Calculated properties

Within hybrid DFT (HSE06), chlorine on the selenium site (Cl<sub>Se</sub>) in Sc<sub>5</sub>SeS<sub>4</sub> (R-3m, no. 166) (1/4 substitution) (remark: doubtful: it includes the strain energy of another functional's geometry) is found to have a substitution energy of 0.96 eV. Within hybrid DFT (HSE06), a nanosheet of AuSb<sub>2</sub>S<sub>2</sub> (P2<sub>1</sub>/m, no. 11) (1 ML) is found to have a computed band gap of 0.00 eV. Within DFT (PBEsol), a neutral ruthenium-on-yttrium antisite (Ru<sub>Y</sub>) (12-fold site) in Y<sub>6</sub>RuGa<sub>2</sub> (P31m, no. 157) (supercell of 27 atoms) (remark: doubtful: the average over energy may be far from the value at the Fermi level itself, and can even change the other way) is found to have a density of states within about 0.4 eV of the Fermi level of 0.991 states/eV per atom. the PtNi<sub>3</sub>Si<sub>4</sub>(0 1 0) surface (P2<sub>1</sub>/m, no. 11) (thickness t = 6.8 Å) was studied in r²SCAN+rVV10, where its density of states within about 0.2 eV of the Fermi level equals 0.408 states/eV per atom. Within OFR2, the (100) surface of VNi5 (Cmmm) (7.0 Å film) is found to have a density of states within about 0.2 eV of the Fermi level of 1.160 states/eV per atom. SmCu2In (Fm-3m) was studied in DFT (PBEsol) (remark: not the ground state), where its lattice constant a equals 6.654 Å, its density equals 8.844 g/cm³, its mean distance to the nearest neighbour equals 2.881 Å and its shortest distance between two atoms equals 2.881 Å. As measured, it has a = 6.732 Å (MnCu2Al type). Within optB88-vdW, the monoclinic zinc diarsenide(0 0 1) surface (thickness t = 11.7 Å) (remark: doubtful: it includes the strain energy of another functional's geometry) is found to have a surface energy of 0.67 J/m2. Within r²SCAN+SOC, the Ta<sub>5</sub>Mo<sub>2</sub>(0 0 1) surface (C2/m, no. 12) (thickness t = 14.3 Å) is found to have a density of states within about 0.2 eV of the Fermi level of 0.814 states/eV per atom. Within DFT (PBEsol), Mg<sub>3</sub>SiS (Imma, no. 74) is found to have a density of states within about 0.4 eV of the Fermi level of 0.193 states/eV per atom. BaMgAsF (P4/nmm) was studied in r²SCAN+SOC, where its computed band gap equals 1.86 eV. Within DFT (PBEsol), the (110) surface of Ag3Cu2 (I4/mmm) (4.0 Å film) is found to have a surface energy of 1.31 J/m2. Within DFT (PBEsol), SrMnSi (P4/nmm, no. 129) is found to have a bulk modulus of 35 GPa. Silicon on the tin site (Si<sub>Sn</sub>) in L12 Pt<sub>3</sub>Sn (Pm-3m, no. 221) (x_Si = 12.5%) was studied in hybrid DFT (HSE06), where its density of states within about 0.4 eV of the Fermi level equals 0.249 states/eV per atom. Within hybrid DFT (HSE06), the (11-20) surface of KInSbH (R3m) (6.8 Å film) is found to have an ionization energy of 4.16 eV. Within hybrid DFT (HSE06), cadmium on the indium site (Cd<sub>In</sub>) in InAsS<sub>4</sub> (I-4, no. 82) (1/5 substitution) (remark: doubtful: it includes the strain energy of another functional's geometry) is found to have a substitution energy of 1.98 eV. Tl<sub>2</sub>Se<sub>5</sub> (C2/m, no. 12) was studied in DFT (PBEsol), where its volume equals 26.6 Å³/atom. the Sr<sub>2</sub>YS<sub>3</sub>(11-20) surface (P-3m1, no. 164) (thickness t = 8.1 Å) was studied in DFT (r2SCAN), where its surface energy equals 0.99 J/m2. Within DFT (LDA), Cu<sub>2</sub>ZrS<sub>3</sub> (P2<sub>1</sub>/m, no. 11) is found to have a mean electron effective mass of 0.64 m_e. A (001)-cut slab of CdHgTe<sub>2</sub> (roughly 12 angstroms thick, using the ordered phase's crystallographic axes, outermost tellurium atoms replaced by sulfur) was studied in DFT (PBEsol), where its mean distance to the nearest neighbour equals 2.671 Å, its height between the outermost atoms equals 9.037 Å and its distance from a replaced site to the nearest atom of the rest of the film equals 2.546 Å. Phosphorus on the sulfur site (P<sub>S</sub>) in Cu<sub>2</sub>B<sub>2</sub>SSe<sub>3</sub> (C2, no. 5) (1/4 substitution) was studied in PET-OMat-S (machine-learned potential), where its substitution energy equals 0.39 eV. Y<sub>8</sub>IrZn<sub>2</sub> (C2/m, no. 12) was studied in vdW-DF3-opt1, where its density of states within about 0.4 eV of the Fermi level equals 0.925 states/eV per atom. Within N12, phosphorus on the carbon site (P<sub>C</sub>) in Sc<sub>4</sub>C<sub>2</sub>SSe (P-6m2, no. 187) (1/8 substitution) is found to have a density of states within about 0.4 eV of the Fermi level of 0.183 states/eV per atom. Silicon on the indium site (Si<sub>In</sub>) in CaYAgIn (F-43m, no. 216) (1/8 substitution) was studied in hybrid DFT (HSE06), where its density of states within about 0.4 eV of the Fermi level equals 0.385 states/eV per atom. HfZrSn2Se8 (P3m1) was studied in r²SCAN+D3(BJ), where its lattice constant a equals 3.796 Å and its lattice constant c equals 24.86 Å. Within hybrid DFT (HSE06), a neutral W-on-Mo antisite (site 4 of 4) in TaW5Mo3 (P-1) (36-atom cell, from the pure elements) (remark: doubtful: it includes the strain energy of another functional's geometry) is found to have a formation energy of 0.05 eV. Pb substituting for Al (next to 8 Al and 4 Ta) in Ta4Al5 (I4/mmm) (1 in 15) was studied in DFT (r2SCAN), where its lattice constant a equals 8.926 Å, its lattice constant c equals 3.776 Å, its mean distance from the doped site to its 12 nearest neighbours equals 2.928 Å and its change in volume per atom equals 2.348 %. Ag substituting for Cu in CuTi2Te4 (I41/amd) (1 in 4) was studied in DFT (PBEsol), where its substitution energy equals 0.34 eV. Within DFT (r2SCAN), a (111)-cut slab of PdIn<sub>2</sub> (t ≈ 7 Å, outermost In atoms replaced with Zn) (remark: doubtful) is found to have a density of states within about 0.2 eV of the Fermi level of 0.350 states/eV per atom. The (100) surface of V2Pd5 (C2/c) (12.1 Å film) was studied in DFT (r2SCAN), where its net magnetic moment equals 0.56 μB/atom. Within DFT (r2SCAN), HfNi<sub>3</sub> (Pmmn, no. 59) (remark: doubtful: the average over energy may be far from the value at the Fermi level itself, and can even change the other way) is found to have a density of states within about 0.4 eV of the Fermi level of 0.602 states/eV per atom. the Mo<sub>2</sub>N<sub>3</sub>(0 1 0) surface (Cm, no. 8) (thickness t = 4.3 Å) was studied in HISS, where its computed band gap equals 0.52 eV. CdSiSbAs (I2<sub>1</sub>2<sub>1</sub>2<sub>1</sub>, no. 24) was studied in GLLB-SC, where its mean electron effective mass equals 0.05 m_e.